Simulation summary

Within r2SCAN, Si (space group Fd-3m, no. 227) (uniaxial tension along [100] superimposed on a constant hydrostatic pressure of 8 GPa, other stress components relaxed, stress and strain relative to the hydrostatic state) is found to have a volume change at 1% tensile strain of 0.4 %, a volume change at 2.5% tensile strain of 0.9 %, a volume change at 5% tensile strain of 1.9 %, a volume change at 7.5% tensile strain of 3.0 %, a volume change at 10% tensile strain of 4.1 % and a volume change at 12.5% tensile strain of 5.3 %.